{"compound": "diamond cubic Si", "space_group": "Fd-3m", "system": "interstitial Zr, charge 0, spin 1, about C3v symmetry, nucleus: Si with 4 Si at 2.33 to 2.49 Å and 1 Zr at 2.82 Å, 2.82 Å from the atom with the most spin, mean of 3 alike", "method": "HSE06 hybrid DFT", "remark": "the ground state is unsure; not fully relaxed; the isotropic part lacks core polarization", "smallest-magnitude principal value of the ²⁹Si hyperfine tensor [MHz]": -2.14, "median-magnitude eigenvalue of A(²⁹Si) [MHz]": 4.25, "²⁹Si principal hyperfine coupling constant of largest magnitude [MHz]": 4.91}
{"compound": "4H-SiC", "space_group": "P63mc", "system": "interstitial H next to interstitial O, 4H polytype, charge 0, spin 1/2, about C1 symmetry, nucleus: Si with 4 C at 1.87 to 1.90 Å, 2.75 Å from the atom with the most spin", "method": "HSE06 hybrid DFT", "remark": "this charge is never the stable one; the isotropic part lacks core polarization", "smallest-magnitude principal value of the ²⁹Si hyperfine tensor [MHz]": -2.17, "median-magnitude eigenvalue of A(²⁹Si) [MHz]": 4.83, "²⁹Si principal hyperfine coupling constant of largest magnitude [MHz]": 5.01}
{"compound": "β-Si₃N₄", "system": "substitutional manganese impurity at the silicon site, charge -1, spin 2, about Cs symmetry, nucleus: Si with 4 N at 1.69 to 1.75 Å, 3.1 Å from the atom with the most spin, mean of 2 alike", "method": "HSE06 hybrid DFT", "remark": "the isotropic part lacks core polarization", "smallest-magnitude principal value of the ²⁹Si hyperfine tensor [MHz]": -4.31, "median-magnitude eigenvalue of A(²⁹Si) [MHz]": -4.67, "²⁹Si principal hyperfine coupling constant of largest magnitude [MHz]": -6.44}